Simulation summary

We ran r2SCAN+rVV10 with HSE06 band edges on hexagonal molybdenum disulfide (0001) deposited on cubic aluminum phosphide (110) and found that its valence-band offset (MoS₂ minus AlP) is 0.604 eV and its conduction-band offset (MoS₂ minus AlP) is -0.215 eV.
When P-3m1 La2O3(0001) on Pm-3m SrTiO3(100) is calculated with r2SCAN+rVV10 with HSE06 band edges, the valence-band offset (La₂O₃ minus SrTiO₃) is 0.156 eV and the conduction-band offset (La₂O₃ minus SrTiO₃) is 2.09 eV.